Crystal & System & Theory & Remark & E$_{ads}$ of the molecule (negative = bound) [eV] \\
\hline
amorphous SiO2 with 4.1 OH per nm² & tricarbonyl(2,3-dimethylbutadiene)ruthenium adsorbed on a full inhibitor layer of bis(dimethylamino)dimethylsilane (bound by SiMe2(NMe2)2 + H* → SiC4H12N* + C2H7N; 2.1 per nm²), less one molecule per cell,, 1.45 nm² cell & rev-vdW-DF2//r2SCAN+rVV10 & not checked against measurements; one patch of a glass that a learned potential made; the reference layer relaxed to a lower form; the slab has a lower form & -0.55 \\
bare (111) face of copper & pyridine adsorbed, A = 0.88 nm² per cell & optB88-vdW//r2SCAN+rVV10 & not checked against measurements & -0.84 \\
a-HfO$_{2}$ with a surface OH coverage of 6.7 per nm² & (cyclopentadienyl)tris(dimethylamido)hafnium adsorbed on a full inhibitor layer of ethanol (bound by EtOH + OH* → C2H5O* + H2O; 5.9 per nm²), less one molecule per cell,, A = 1.19 nm² per cell & ωB97M-V//r2SCAN+rVV10 & not checked against measurements; one patch of a glass that a learned potential made & -1.08 \\
bare (110) face of tungsten & (cyclopentadienyl)tris(dimethylamido)hafnium adsorbed on a full inhibitor layer of benzenethiol (bound by PhSH → C6H5* + S* + ½ H2; 2.0 per nm²), less one molecule per cell,, A = 1.48 nm² per cell & rev-vdW-DF2//r2SCAN+rVV10 & not checked against measurements & -1.43 \\
a-Al$_{2}$O$_{3}$ with a surface OH coverage of 7.2 per nm² & bis(cyclopentadienyl)dihydridomolybdenum adsorbed, A = 1.11 nm² per cell & ωB97M-V//r2SCAN+rVV10 & not checked against measurements; one patch of a glass that a learned potential made; the slab has a lower form & -1.23 \\
bare Ru(0001) & HfCl4 adsorbed on a full inhibitor layer of C6H6 (bound by C6H6 → C6H6*; 2.5 per nm²), 1.57 nm² cell & r2SCAN+rVV10 & not checked against measurements & -0.58 \\
bare (110) face of molybdenum & (2,4-dimethylpentadienyl)(ethylcyclopentadienyl)ruthenium adsorbed, A = 1.12 nm² per cell & RPBE//r2SCAN+rVV10 & not checked against measurements; crowded by its periodic images; the adsorbed molecule has a nearly broken bond & -0.27 \\
amorphous Si3N4 with 4.3 NH2 and 4.3 NH per nm² & MoO2Cl2 adsorbed on a full inhibitor layer of methanesulfonic acid (bound by MeSO3H + NH2* → CH3SO3* + NH3; 3.4 per nm²), 1.16 nm² cell & optB88-vdW//r2SCAN+rVV10 & not checked against measurements; one patch of a glass that a learned potential made; the slab has a lower form & -0.81 \\
bare TiN(100) & SiH3(NSi2H6) adsorbed, 1.16 nm² cell & optB88-vdW//r2SCAN+rVV10 & not checked against measurements & -1.60 \\